DFT results

Task: estimate the r²SCAN result for CsVN2 (Cmce).
Answer: shear modulus G 14 GPa and E-modulus 36 GPa

Task: estimate the r²SCAN result for Hg3O6V2 (C2/m).
Answer: theoretical density 7.21 g/cm3, signed distance to the hull of all other phases (positive above) 7 meV/atom and cohesive energy per atom 4.23 eV per atom

Q: What does r²SCAN give for ordered In0.25Ga0.75N (I-42m)?
A: The r2SCAN high-frequency relative permittivity is 6.12.

Q: What does linear response in PBEsol give for Pb3Sn (P63/m) (remark: relaxed again into space group P6_3/mmc)?
A: The λ is 1.30.

Q: What does r²SCAN give for Al5Cu3Sc2 (Cmc21)?
A: The r2SCAN electron-phonon resistivity at 300 K in the lowest-resistivity direction is 15.99 μΩ cm, the r2SCAN electrical resistivity anisotropy ratio (max/min) is 5.49, the phonon-limited resistivity at 77 K from the Ziman formula (r2SCAN) is 3.66 μΩ cm, the temperature coefficient of resistivity (TCR) due to electron-phonon scattering at 300 K, calculated with r2SCAN is 0.381 % per K, the electron transport lifetime τ_tr at 300 K (Drude model, r2SCAN) is 13.5 fs and the r2SCAN plasma frequency is 3.54 eV.

Task: estimate the r²SCAN result for the (10-10) surface of BeMoO4 (P3121).
Answer: γ_surf 0.57 J m⁻²

Q: What does r²SCAN give for V7CrFe8Sb8 (F-43m)?
A: The net magnetization is 0.04 Bohr magnetons per atom.

Task: estimate the GGA-PBEsol result for B2O6PbSr (R-3).
Answer: refractive index √ε_∞ (PBEsol) 1.98 and energy of the lowest phonon connecting the band edges 8.3 meV

Q: What does r²SCAN give for tetragonal BLiO2?
A: The theoretical density is 2.90 g/cm3, the signed distance to the hull of all other phases (positive above) is -25 meV/atom and the cohesive energy per atom is 5.92 eV per atom.
Experiment gives BLiO2 (P21/c) a density of 2.18 g/cm³.

Task: estimate the r2SCAN, from the Fermi surface result for CsNi2P2 (I4/mmm).
Answer: average plasma frequency 4.69 eV

Task: estimate the Boltzmann equation in r2SCAN result for Heusler Ru2SnZr (temperature: 300) (remark: without scattering by electrons).
Answer: directionally averaged lattice contribution to the thermal conductivity at 300 K (DFT, r2SCAN) 27.0 W/m·K, lowest directional κ_L at 300 K (r2SCAN, phonon BTE) 26.97 W/m·K and ratio of maximum to minimum directional lattice thermal conductivity at 300 K from the Boltzmann transport equation with the r2SCAN functional 1.00

Task: estimate the DD-r2SCANH result for Co3AlO6 (Pc).
Answer: DD-r²SCANH direct–fundamental gap difference E_g,dir − E_g 0.00 eV

Q: What does r2SCANh give for Bi2O7Ti2 (Cc)?
A: The V/N is 12.9 Å3/atom.

Task: estimate the rev-vdW-DF2 result for Cs2F6KSb (I4/m).
Answer: formation energy per atom -2.74 eV per atom

Q: What does r²SCAN give for LiN4TiVZn (Pc)?
A: The formation energy per atom is -1.04 eV per atom.

Q: What does r²SCAN give for O9Ti3Y2 (Pnma)?
A: The calculated minimum direct energy gap is 2.79 eV.

Q: What does r²SCAN give for As2Br3Zn4(110) surface (Pa-3) (remark: may be polar)?
A: The γ_surf is 0.48 J m⁻².

Q: What does r²SCAN give for CoNb4Si (P4/mcc)?
A: The formation energy per atom is -0.35 eV per atom.

Task: estimate the r2SCAN+U result for CaYCrTcO6 (P21).
Answer: net magnetization 0.00 Bohr magnetons per atom

Q: What does r²SCAN give for Cd2OSe (I-42d)?
A: The V/N is 21.6 Å3/atom.

Task: estimate the r2SCAN+U result for TlFeO2 (P212121).
Answer: net magnetization 0.00 Bohr magnetons per atom

Task: estimate the G0W0@r2SCAN result for ReTa2W (P4/mmm).
Answer: G0W0 electron lifetime at 2 eV 30.2 fs, inelastic mean free path of electrons at 2 eV from one-shot GW 18.5 nm, inelastic mean free path of electrons at 5 eV from one-shot GW 1.7 nm, hot-hole lifetime at 2 eV (G0W0) 8.1 fs and hot-hole inelastic mean free path λ_h at 2 eV from one-shot GW 3.3 nm

Task: estimate the r2SCAN+rVV10 result for As2GaGe2LiSi5 (P1).
Answer: V/N 21.1 Å3/atom

Task: estimate the HSE result for AlCa3Sb3 (Pnma).
Answer: calculated E_g 0.76 eV
In experiments on it, the band gap is 0.65 eV.